intermetallic V5Mo2 (space group I4/mmm, no. 139); DFT-LDA; density of states within about 0.2 eV of the Fermi energy 1.247 states/eV per atom
Mo2RhC (space group P63/mmc); r²SCAN; V/N 12.9 Å³ per atom
BaMgLi2V2O8 (space group P-3); PET-OMAD-S (machine-learned potential); V/N 12.0 Å³ per atom
chalcopyrite CdSiSb2; GGA-PBEsol; computed lowest direct bandgap 0.202 eV
TiSe2 (titanium(IV) selenide) (space group Pbcn, no. 60), (001) biaxial strain, ε∥ = -2.4%, ε⊥ = 0; rev-vdW-DF2 (remark: doubtful); density of states within about 0.4 eV of the Fermi energy 0.417 states/eV per atom
In2LuAlS6 (indium lutetium aluminum sulfide) (space group R3, no. 146); DD-RSH-CAM; computed lowest direct bandgap 2.779 eV
Bi2InSe4Cl (space group C2/m, no. 12); PET-MAD-S 1.6 (machine-learned potential) (remark: doubtful: it relaxed to a cell whose proportions differ from the given one's by over 8%); heat of formation -0.64 eV/atom
Lu2ZrRh (space group P4/mmm), on the lattice of Hf2ZrRh; HSE (remark: without LO-TO splitting); highest optical phonon frequency at Γ 160 1/cm